{"compound": "LuCoIn5", "space_group": "P4/mmm", "method": "AM05", "electronic DOS in a window of about ±0.2 eV centered on the Fermi energy [states/eV per atom]": 0.360}